Simulation summary

Calculations on w-ZnS:Cd with Cd at 41.7% of cation sites (stress-free, one quasi-random Zn28Cd20S48 cell) with PBEsol (remark: not checked against measurements) yield an electromechanical coupling kt² of 0.8 %.

Calculations on Ca-Si co-doped wurtzite GaN with 16.7% Ca and 16.7% Si on the cation sites ((0001) film at 0% biaxial strain, one quasi-random Ga32Ca8Si8N48 cell) with LDA (remark: not checked against measurements) yield an electromechanical coupling kt² of 2.5 %.